hedenbergite (CaFeSi2O6), magnetic moments reversed on every other (001) plane; AM05 (remark: doubtful: it includes the strain energy of another functional's geometry); E − E_FM (reference started ferromagnetic) 236.0 meV per Fe atom